## In2Ga3AlN6 (P3m1), neutral missing N atom (site 3 of 6), 48-atom cell, from the pure elements
optB88-vdW results
remark: doubtful: it includes the strain energy of another functional's geometry
formation energy: 2.93 eV

## LaPd5 (P6/mmm), neutral missing Pd atom (6-fold site), 36-atom cell, Pd-rich
rev-vdW-DF2 results
remark: doubtful: it includes the strain energy of another functional's geometry
formation energy: 0.80 eV

## TaMoS4 (P-6m2), neutral Ta-on-Mo antisite, 24-atom cell, from the pure elements
optB88-vdW results
remark: doubtful: it includes the strain energy of another functional's geometry
formation energy: -0.63 eV

## CsKH2F4 (I422), neutral K-on-Cs antisite, under -1.5% of biaxial strain in the (001) plane, 32-atom cell, from the pure elements
PBEsol results
formation energy: -0.17 eV